compound; space group; case; method; remark; result
ordered Al2SSe1.5Te0.5; Pm; -; mTASK; doubtful; hole mass (harmonic mean over directions) 0.417 m_e
InGa4AlSb6 (indium gallium aluminum antimonide); Pmm2; -; r2SCAN+D3(BJ); -; hole mass (harmonic mean over directions) 0.080 m_e
LaYO3 (lanthanum yttrium oxide); P-6m2; (0001) in-plane biaxial strain of +0.8%; DFT (PBEsol); -; "hole mass (harmonic mean over directions) 1.593 m_e; energy relative to the unstrained cell 1.568 meV/atom; mean in-plane stress, positive in tension 1.651 GPa"
ordered BaS0.25Se0.75; R-3m; -; MS-PBEl; -; hole mass (harmonic mean over directions) 0.597 m_e
Mg2Sc3GaO8 (magnesium scandium gallium oxide); R-3m; -; DFT (PBEsol); doubtful; hole mass (harmonic mean over directions) 1.167 m_e
paraelectric thiourea (CH4N2S); -; 8 GPa; SG4; doubtful; hole mass (harmonic mean over directions) 0.954 m_e
BaBi2O6 (barium bismuth oxide); P-31m; -; DFT (r2SCAN); doubtful; hole mass (harmonic mean over directions) 4.645 m_e
InB3N4; Amm2; (010) in-plane biaxial strain of -0.75%; mTASK; -; hole mass (harmonic mean over directions) 0.618 m_e
C6H6N2O4S; Cc; +0.75% [001]/[010] shear strain; rVV10; doubtful; hole mass (harmonic mean over directions) 3.092 m_e
SrCu2GeSe4; P3221; -; MS2; -; hole mass (harmonic mean over directions) 0.355 m_e
AuTaCl6; R-3; -; DFT (r2SCAN); doubtful; hole mass (harmonic mean over directions) 0.891 m_e
Ba3SrNb2O9 (barium strontium niobium oxide); P-3m1; -; MS-PBEl; doubtful; hole mass (harmonic mean over directions) 1.849 m_e